Calculated properties

[vdW-DF3-opt1] InGa5P5Sb in P3m1 (remark: doubtful: the gap is so narrow that the bands may be crossed or inverted): computed band gap = 0.02 eV
[B3LYP] Mg2BN2Cl in No. 15: computed band gap = 5.14 eV
[DD-RSH-CAM] calcium astatide in No. 164: computed band gap = 4.65 eV
[HSE06] NiAs-type barium oxide in No. 194, uniaxially strained by +2.4% along [1-100], zero transverse strain: computed band gap = 3.77 eV; vs experiment: unstrained BaO (Fm-3m): band gap 4.2 eV (single crystal)